Computed values

PBEsol run on CsKOsO₄ (space group I4̄, #82) finished: lowest ω_opt(Γ) (< 0 if imaginary) = 59.83 cm-1, average high-frequency dielectric constant = 2.522, directionally averaged long-wavelength refractive index = 1.588
optB88-vdW run on La₃AlO (space group Pm3̄m, #221), +2.25% shear strain between [110] and [001] finished: electronic DOS in a window of about ±0.2 eV centered on the Fermi energy = 0.527 states/eV per atom, strain-induced change in total energy = 1.371 meV per atom, shearing stress = 0.754 GPa
HSE06 run on Y₃Sc₂InN₆ (space group C2/m, #12), +2.4% uniaxial strain along [010] finished: calculated smallest direct gap = 1.700 eV
r2SCAN run on InRuIrSn (space group Imm2) finished: cell parameter a = 4.547 Å, length of lattice vector b = 4.551 Å, lattice parameter c = 6.431 Å, density = 13.15 g/cm3, average distance from each atom to its closest neighbor = 2.784 Å, mean nearest-neighbour (NN) distance of indium for a coordination number of 8 = 2.785 Å
AM05 run on MnCoB (space group Ima2, #46) (remark: doubtful: the cell and its end members may not have kept one structure) finished: E_mix (ref. Mn₂B and Co₂B, both I4/mcm) = 44.09 meV per atom
PBEsol+D3 run on NaInO₂ (space group R3̄m, #166) finished: E_f = -1.9 eV atom⁻¹
PBEsol run on ordered SrTe₀.₂₅S₀.₇₅ (space group Pm3̄m, #221) finished: static dielectric constant = 14
MS1 run on BaTiN2 (space group P4/nmm) finished: E_f = -1.4 eV atom⁻¹